Computed values

Q: What does HISS give for an O vacancy with added NH near the interface of amorphous HfO$_{2}$ on amorphous In$_{3}$GaZn$_{2}$O$_{8}$ (within non-crystalline In$_{3}$GaZn$_{2}$O$_{8}$, 0.5 Å from interface no. 1) (remark: one site in one model; a metastable level in HSE06; the passivant doesn't stay bonded at the defect; includes a wider rearrangement of the stack; the same calculation in HSE06 missed its lab check)?
A: The transition level above valence band of amorphous In3GaZn2O8 (+4/+3) is 1.65 eV, the transition level above valence band of amorphous In3GaZn2O8 (+3/+2) is 1.73 eV and the transition level above valence band of amorphous In3GaZn2O8 (+2/+1) is 1.58 eV.